Calculated properties

We ran PET-OMAD-S (machine-learned potential) on Sn<sub>4</sub>ZnSe<sub>5</sub> (#139) and found that its average volume per atom is 25 Å^3/atom.
We ran PBE on Cs<sub>2</sub>CaSnBr<sub>6</sub> (#123) and found that its average volume per atom is 40 Å^3/atom.
When Al<sub>4</sub>Se<sub>3</sub>S (#156) is calculated with SevenNet-l3i5+D3(BJ) (machine-learned potential), the average volume per atom is 24 Å^3/atom.
When InAl<sub>3</sub>Se<sub>6</sub> (#8) is calculated with HSE06@PBE, the calculated VBM–CBM gap is 1.4 eV.
We ran PBE+U on a 2D sheet of FeBrCl and found that its magnetic moment is 1.3 μB/atom.
We ran PBE on GeCO<sub>4</sub> (#5) (at p = 5 GPa) and found that its longest center-to-vertex distance in the Ge coordination polyhedron is 1.828 angstrom and its volume strain ε<sub>V</sub> is -13.97 %.
When CaMg2Bi2 (P-3m1) is calculated with HSE03, the calculated smallest direct gap is 0.987 eV.
When ScNbN<sub>2</sub>Br<sub>2</sub> (#187) is calculated with PBEsol, the heat of formation is -0.9 eV/atom.
We ran PBEsol on Ru<sub>3</sub>Pd<sub>2</sub>Ge<sub>2</sub>Si<sub>3</sub> (#65) (remark: without LO-TO splitting) and found that its highest optical phonon frequency at Γ is 318 1/cm.
We ran PBE0 on Ba3ZrTi2O9 (P4mm) (+1% uniaxial strain along [001]) and found that its calculated smallest direct gap is 4.241 eV.
We ran SevenNet-0 (machine-learned potential) on SiGe<sub>3</sub>C<sub>4</sub> (#215) (ε_[001] = +1%, uniaxial) and found that its average volume per atom is 12 Å^3/atom.
When rock-salt lanthanum arsenide (at p = 1 GPa) is calculated with PBE (remark: without LO-TO splitting), the highest optical phonon frequency at Γ is 126 1/cm.
When BaSrHfTiO6 (Pmmm) (-2% biaxial strain in the (100) plane) is calculated with r²SCAN (remark: doubtful), the directionally averaged hole effective mass (harmonic mean) is 1.253 m_0.
When AlB<sub>5</sub>P<sub>6</sub> (#8) (ε_[100] = +1.6%, uniaxial) is calculated with GFN1-xTB (tight binding), the average volume per atom is 14 Å^3/atom.
We ran LDA on Ge3Si3N8 (Pm) (-0.8% biaxial strain in the (010) plane) and found that its calculated smallest direct gap is 3.509 eV.
When InGa<sub>5</sub>N<sub>6</sub> (#8) is calculated with MACE-MPA-0 (machine-learned potential), the heat of formation is -0.4 eV/atom.